First-principles data

TiN(111), with a full layer of NH in the places of the next N versus amorphous SiO2 with 4.1 OH per nm², initial uptake of HfCl4 after the inhibitor (dimethylamino)trimethylsilane (100 Pa; a full layer wherever it stays), under 10 Pa of precursor by transition-state theory on r²SCAN+rVV10 (no better than guessing on published processes) (remark: this method missed its lab check on sticking probabilities; first steps on ideal surfaces, not a film's selectivity; one patch of a glass that a learned potential made; the slab has a lower form; this approach missed its lab check on selectivity; uptake on SiO2 may be too high) => log10 of the uptake rate on NH-covered TiN over that on SiO2 (150 °C) 13.7, log10 of the uptake rate on NH-covered TiN over that on SiO2 (250 °C) 12.0